Q: What does TASK give for interstitial O near the interface of SiO2 with the ±c faces of 4H-SiC (2.0 Å into the amorphous SiO2 from interface 2, the C face, (000-1), of 4H-SiC against SiO2, bonded to 1 O + 1 Si at charge 0, bonded to 2 Si at charge -2) (remark: one site in one model; shallow levels aren't counted; its rebonding leaves an atom further out short of a bond; its depth differs with its charge)?
A: The stable charge state q at EF = EV (4H-SiC) is 0.00 e and the thermodynamically stable charge state with the Fermi level at the 4H-SiC CBM is -2 e.